RPBE//r²SCAN+rVV10 gives the removal of one surface atom as GeF4(g) on initially bare Si0.5Ge0.5(100), with buckled dimers (p(2×2)), after adsorbing 13.1 F per nm² (1.23 nm² cell) (remark: not checked against measurements; a rebuilt layer, which a real surface needn't reach; an upper bound; one random arrangement of the alloy) an E_rem, lowest value among the sites found, any ligands sourced from the surface of 5.02 eV. r²SCAN gives an O atom (bonded to 2 Ga and 1 Zn; 3.87 Å from the defect) at interstitial H (charge -1; as a hydroxyl; nearest metals Ga at 2.5 Å, Ga at 2.7 Å, Ga at 3.1 Å, Ga at 3.3 Å and Ga at 3.3 Å) in amorphous Ga-Zn oxide (Ga:Zn = 2:1) (remark: not checked against measurements; a learned potential made the glass; metals trap two of the electrons; includes a lasting rearrangement of the glass; without the cell's charged background, about 0.2 eV higher per unit of positive charge; with the core hole its sign may differ) an initial-state contribution to the O 1s binding energy shift from the average over O atoms in the defect-free film of 0.02 eV and an O 1s BE shift (initial state only, same atom, defective minus pristine) of -0.10 eV. rev-vdW-DF2 gives a bilayer of H-WSeTe (Te-W-Se from the bottom) on H-WSeTe (Se-W-Te from the bottom) in AbA BaB stacking (bottom-up stacking notation, uppercase anions) (remark: not checked against measurements; sensitive to the choice of valence shells) an interlayer gap Δz between the interfacial atomic planes of 3.452 angstrom. HSE06 ΔSCF on r²SCAN+rVV10 geometries predicts that a Co atom (in a molecule with no bond to the surface; bonded to 7 C) of intact adsorbed CoCp(CO)2 on amorphous InGaZnO4 with 6.9 OH per nm² (coverage 0.86 per nm²) (remark: its lab check passed, but had no case like this; one small patch, and a learned potential made the glass; the surface is metastable, as it has a lower form; its calibration, in a metal, may not carry over; less sure for a transition metal in a compound) has an EB(Co 2p3/2) (adsorbate-free surface E_vac = 0, calibrated to one experimental line) of 786.20 eV. TASK predicts that O-deficient site (V_O) with added H close to the a-HfO2/a-Al2O3 interface (in the amorphous Al2O3, 0.9 Å away from interface 1) (remark: one site in one model; a metastable level in HSE06; includes a wider rearrangement of the stack; the same calculation in HSE06 missed its lab check) has a Fermi level above the amorphous HfO2 VBM at which charge states 0 and -1 have equal formation energy of 3.90 eV. r²SCAN+rVV10//rev-vdW-DF2 gives Ni(dmap)2 adsorbed on Al-terminated Ni2Al3(10-11) (dmap: 1-dimethylamino-2-propoxide) (remark: the same calculation in rev-vdW-DF2 missed its lab check) an Ead (negative = bound) of -5.49 eV and a formation energy with Ni(s), CH4(g), H2O(g), NH3(g) and H2(g) as reference species of 5.33 eV. r²SCAN+rVV10 gives the band of the Si-O stretch of OH bonded to Hf and Si (mixed with the torsion of OH bonded to Si; 2 modes per cell) at the reacting site before the step Hf-O-H* + GaMe3 → Hf-O-GaMe2* + CH4 (earlier: HfCl4 binds at O-H and loses Cl as HCl, then H2O replaces the grafted group's Cl with OH, releasing HCl (three times)) on α-cristobalite SiO2(101) surface with 4.9 single silanol groups per nm² (1.6 nm² surface cell) (remark: such values missed their lab check in r2SCAN+rVV10) a harmonic wave number of the lowest-energy mode in the band of 839 cm-1, a highest harmonic normal-mode frequency within the band of 857 cm-1, a harmonic IR band position for out-of-plane polarization of 856 cm-1 and an ω_harm (E ∥ surface) of 841 cm-1. r²SCAN ΔSCF on r²SCAN+rVV10 geometries predicts that a Mg atom (bonded to 7 C, and to Ge of the surface) of intact adsorbed MgCp2 on bare Ge(100), with buckled dimers (p(2×2)) (coverage 0.78 per nm²) (remark: not checked against measurements; partly dissociated, with a bond stretched by over 18%) has a Mg 2p3/2 binding energy shift with respect to the Mg atom bonded to 10 C in MgCp2 vapour of -1.36 eV, an initial-state part of the Mg 2p3/2 shift (relative to Mg bonded to 10 C in gaseous MgCp2) of 0.74 eV and a final-state (screening) part of the Mg 2p3/2 shift (relative to Mg bonded to 10 C in gaseous MgCp2) of -2.10 eV. LC-ωPBE-D3(BJ)/SMD//B3LYP-D4 with no outer waters gives the aqueous conversion of [Co(H3SiO4)(OH)(H2O)4]⁺ (octahedral, singlet, ligand bound by 1 O, protonated at O ×3) to [Co(H3SiO4)(OH)(H2O)3]⁺ (trigonal bipyramidal, quintet, ligand bound by 1 O, protonated at O ×3) (balanced by liquid water; ligand, in any protonation state: silicate) (remark: not checked against measurements) a standard ΔG at 25 °C of 1.2 kJ mol⁻¹. RPBE//r²SCAN+rVV10 gives the reaction In(CH3)2* + H* → InCH3* + CH4(g) (elimination from an adsorbed fragment; the group's CH3 leaves with the other site's H) at two bonded surface atoms (Al-H and N-In(CH3)2) on otherwise clean AlN(10-10) (cell area 1.23 nm²) (remark: not checked against measurements; a higher saddle may lie on the way; other bonds change too; the forward barrier counts from a state in which a bond has already changed; the saddle covers only a later part of the step; the saddle covers only part of the step; the surface rearranged as it relaxed) a reverse barrier from the adsorbed products of 1.98 eV. r²SCAN gives a free-standing 1.05 nm diameter [110] nanowire of HfN (space group Fm-3m) (24 atoms per repeat, as Hf12N12) (remark: not checked against measurements; magnetic here, unlike the bulk, perhaps spuriously) an energy ΔE above the bulk crystalline phase (T = 0 K) of 0.676 eV atom⁻¹ and a (E − E_bulk)/A at 0 K (A the nominal surface area) of 2.48 J m⁻². r²SCAN predicts that an O atom (bonded to 3 In and 1 Ga; 2.49 Å from the defect) at an O vacancy (charge 0; the missing O was bonded to 2 In and 1 Ga; nearest metals In at 1.5 Å, In at 2.0 Å, Ga at 2.1 Å, Ga at 3.2 Å and Zn at 3.4 Å) in amorphous mixed oxide of indium, gallium and zinc in the atomic proportions 2:1:2 (remark: such values missed their lab check; a learned potential made the glass) has a ¹⁷O NMR quadrupolar coupling parameter C_Q of -2.61 MHz and an electric field gradient asymmetry parameter of 0.49. r²SCAN predicts that a Ga atom (neighbours O at 1.90, 1.92, 1.97 and 2.07 Å; nearest metal In at 3.11 Å; 1.79 Å from the defect) with the most spin in its sphere at an O vacancy (charge +1; the missing O was bonded to 3 Ga; nearest metals Ga at 1.8 Å, Ga at 2.1 Å, Ga at 3.0 Å, Zn at 3.1 Å and Ga at 3.5 Å) in amorphous mixed oxide of indium, gallium and zinc in the atomic proportions 1:4:1 (remark: a learned potential made the glass; this form is never the stable one in HSE06) has a site-projected s spin magnetisation (PAW sphere) of 0.124 electrons, a p-electron spin moment of the atom within its PAW sphere of 0.105 electrons and a d contribution to the atomic spin moment inside the PAW sphere of 0.005 electrons. rev-vdW-DF2 predicts that solid Mg(C6H8B)2 (C6H8B has SMILES CB1C=C[CH-]C=C1) (molecular crystal, space group P21/c, 2 formula units per primitive cell) (remark: this method missed its lab check on differences between like compounds; probably too high, as the crystal has no thermal expansion or disorder; a very soft mode may overstate the entropy and pressure) has an entropy of sublimation at 298 K and 1 bar of 216 J/(mol K). HSE06 predicts that a missing O atom with H added near the SiO2/4H-SiC(11-20) interface (in the amorphous SiO2, 0.6 Å away from interface 1) (remark: one site in one model; the passivant doesn't stay bonded at the defect; involves a charge that breaks a bond of the interface's own; not checked against measurements) has a detachment energy of hydrogen as a free atom, with the charge state staying at 0 of 1.91 eV and a BE w.r.t. free H atom (positive = bound, EF at 4H-SiC CB edge) of 3.39 eV. DD-r²SCAN predicts that the O_F-O_F complex in cubic CaF2 (lowest formation energy configuration for each q) (remark: not checked against measurements) has a minimum principal component of the elastic dipole tensor for q = 0 (positive = expansive) of -5.9 eV, an intermediate principal elastic dipole component, charge 0 (sign convention: positive = expansive) of 2.3 eV and a P1 in the 0 charge state (elastic dipole principal values ordered P1 ≥ P2 ≥ P3, positive for dilatation of the crystal) of 8.1 eV. ωB97M-V/SMD//B3LYP-D4 predicts that the aqueous cleavage of the Ta-O bond of TaO(OH)2-OTaO(OH)2 (a cluster model of Ta2O5) by HF (2 further explicit waters, etchant at 1 mol/L, a path on which the metal first binds the new group) (remark: this method missed its lab check; in ωB97M-V/SMD it lies below a neighboring minimum, so is no barrier from that side; includes the metal's uptake of water; the metal may hold too few waters; forms with a further bridge, which can be much lower, were left out) has a ΔG at 25 °C from the separated reactants to the first transition state (Ta–F bond formation with hydrogen transfer) of -41.8 kJ mol⁻¹. PBEsol on r²SCAN geometries gives vacancy-mediated migration of Fe in ZrSi2 (space group Cmcm) (on Zr's site, paired with a Zr vacancy, axes c < a < b) (remark: not checked against measurements; activation energies built on it missed their lab check) a diffusion barrier along [100] of 3.69 eV, an upper bound on Em for in-plane migration in (010) of 3.83 eV, an upper limit on the migration energy for diffusion in all three dimensions of 5.21 eV and a highest transition-state energy among the impurity hops, referenced to the ground-state impurity–vacancy complex of 2.63 eV. DD-r²SCAN gives a Cl atom occupying a C lattice site paired with a vanadium atom occupying a Si lattice site in 4H-SiC (on the hexagonal C and hexagonal Si sites, magnetic moment 2 μB in the 0 charge state and 3 μB in the -1 state, metastable configuration at charge 0) (remark: the spin is unsure; depends on the cell's size; such barriers missed their lab check, and real ones can be far lower) a Marcus activation energy for electron capture by the defect in charge state 0 of 0.00 eV. r²SCAN predicts that Mn-doped SiGe (F-43m, 7.3×10²⁰ cm⁻³, 3.12% of Si sites substituted) (ordered alloy, neutral dopants in a periodic supercell, undoped r2SCAN lattice parameters, without SOC) (remark: not checked against measurements; its carriers are neither clearly free nor bound) has a CBM shift upon doping, with host-core alignment of 0.056 eV, a spectral weight retained by the conduction band edge of 91 %, a Mn contribution to the conduction band minimum of 6.5 % and a minority-spin CBM minus majority-spin CBM of -0.072 eV. r²SCAN predicts that Sn_i diffusion in InP (path: the lowest for long-range travel, charge 0) (remark: a rival form or path lies close; this method missed its lab check) has an energy barrier to migration with the cell volume changed hydrostatically by -1.5% of 0.839 eV, an energy barrier to migration with the cell volume changed hydrostatically by +1.5% of 0.838 eV, a lowest migration barrier over all orientations under -2% biaxial strain in the (001) plane of 0.984 eV, a lowest migration barrier over all orientations under +2% biaxial strain in the (001) plane of 0.862 eV, a lowest migration barrier over all orientations with uniaxial stress along [110] giving -1% strain of 0.911 eV and a lowest migration barrier over all orientations with uniaxial stress along [110] giving +1% strain of 0.863 eV. LC-ωPBE-D3(BJ)/SMD//B3LYP-D4 predicts that the aqueous cleavage of the Zr-O bond of Zr(OSiH3)2(OH)-OSiH3 (a cluster model of a silicate of Zr) by water (hydrolysis in pure water, 3 additional explicit water molecules) (remark: this method missed its lab check; includes the metal's uptake of water; the metal may hold too few waters; forms with a further bridge, which can be much lower, were left out) has a free energy of the pre-reaction complex with respect to the isolated reactants at 25 °C of -25.7 kJ mol⁻¹, a ΔG‡ (Zr–O cleavage, 25 °C, vs. separated reactants) of 21.9 kJ mol⁻¹ and a ΔG(separated reactants → product complex) at 25 °C of -3.3 kJ mol⁻¹. r²SCAN predicts that the F_O-La_Hf complex in hafnon (HfSiO4) (charge 0, atom: F with 1 Si at 1.65 Å, 1 La at 2.40 Å and 1 Hf at 2.43 Å, part of the defect) has a ground-state partial charge on fluorine from Bader analysis of -0.86 e. PBEsol gives Cl at the Σ9 (114)[1-10] symmetric tilt boundary in face-centred cubic Rh (solute coverage of 0.82 nm⁻²) (remark: the same calculation in r2SCAN missed its lab check) a minimum segregation energy over all sites, relative to the most stable bulk Rh site (negative if bound) of -0.83 eV. r²SCAN+rVV10 on rev-vdW-DF2 geometries predicts that an ordered monolayer of the thiol C12H26S (R-SH → RS* + H*, R = dodecyl, H* on a surface anion) on Al2O3(1-102) (α phase, clean surface) (remark: not checked against measurements; a small difference, which magnifies errors) has a differential reaction energy per molecule from 2.74 to 4.11 molecules/nm² (negative = favorable) of -3.1 eV. HSE06 gives the Y_Hf-H_i complex in ordered Hf0.5Zr0.5O2 (space group Pc) (polar orthorhombic phase, Hf and Zr in alternate (001) planes, charge -1, spin 1/2, about C1 symmetry, nucleus: H with 1 O at 1.02 Å, 1 Y at 2.41 Å, 1 Hf at 2.42 Å and 1 Zr at 2.57 Å, part of the defect, 2.57 Å from the atom with the most spin) (remark: this charge is never the stable one) an eigenvalue of A(¹H) closest to zero of 5.57 MHz, a ¹H hyperfine parameter A2 (principal values ordered by magnitude) of 8.22 MHz and a largest-magnitude principal value of the ¹H hyperfine tensor of 65.9 MHz. binary-encounter-Bethe (BEB) theory on G0W0 levels//ωB97X-D3(BJ) predicts that gaseous Ru(CO)(PF3) (name: carbonyl(trifluorophosphine)ruthenium) (remark: not checked against measurements; a ground state's spin is unsure) has an electron-impact TICS at 50 eV of 14.6 Å², an electron-impact TICS at 70 eV of 16.0 Å², an electron-impact TICS at 100 eV of 16.2 Å², an electron-impact TICS at 200 eV of 13.8 Å², an electron-impact TICS at 500 eV of 8.65 Å² and an electron-impact TICS at 1000 eV of 5.39 Å². optB88-vdW//rev-vdW-DF2 predicts that the reaction CH2C(CH)N* → CHC(CH)N* + H* on Co/Si-terminated CoSi2(110) (remark: not checked against measurements) has a reaction energy relative to isolated adsorbed species, without coadsorbate interactions of 0.33 eV. G0W0@ωB97X-D3(BJ)//ωB97X-D3(BJ) gives gaseous CoMe(CO)4 (name: tetracarbonyl(methyl)cobalt) (remark: not checked against measurements) a binding energy of the occupied level numbered 1 from the HOMO, degenerate sets counted once of 8.4 eV, a binding energy of the occupied level numbered 2 from the HOMO, degenerate sets counted once of 9.7 eV, a binding energy of the occupied level numbered 3 from the HOMO, degenerate sets counted once of 10.1 eV, a binding energy of the occupied level numbered 4 from the HOMO, degenerate sets counted once of 13.6 eV, a binding energy of the occupied level numbered 5 from the HOMO, degenerate sets counted once of 15.0 eV and a binding energy of the occupied level numbered 6 from the HOMO, degenerate sets counted once of 15.2 eV. r²SCAN predicts that the N_O-Ta_Zr complex in monoclinic ZrO2 (space group P21/c) (charge 0, on the O site with 4 Zr at 2.15 to 2.27 Å, atom: N with 1 Ta at 1.98 Å, 3 Zr at 2.18 to 2.29 Å and 1 O at 2.57 Å, part of the defect) has a ground-state partial charge on nitrogen from Bader analysis of -1.61 e. collision-limit rate theory on CCSD(T)//ωB97X-D3(BJ) predicts that the ligand redistribution ZrHCl3(g) + BH3(g) → ZrH2Cl2(g) + BH2Cl(g) (remark: not checked against measurements; no saddle was found, and the real rate may be far lower; the pair may be trapped as a complex) has a log10 of an upper bound on the high-pressure-limit rate coefficient in cm³ molecule⁻¹ s⁻¹ at 100 °C of -25.0, a log10 of an upper bound on the high-pressure-limit rate coefficient in cm³ molecule⁻¹ s⁻¹ at 200 °C of -21.4, a log10 of an upper bound on the high-pressure-limit rate coefficient in cm³ molecule⁻¹ s⁻¹ at 300 °C of -19.1 and a log10 of an upper bound on the high-pressure-limit rate coefficient in cm³ molecule⁻¹ s⁻¹ at 400 °C of -17.4. r²SCAN+rVV10//rev-vdW-DF2 gives the reaction SiH4* + F* → SiH3* + HF* on Si/Ti-terminated Ti5Si3(0001) (remark: the same calculation in rev-vdW-DF2 missed its lab check; run without spin, with rev-vdW-DF2's change with spin added; the program warned about an electronic state; a lower path, on which other bonds change too, may exist; a much lower path may exist) an activation energy Ea (reference: reactants adsorbed separately) of 3.25 eV.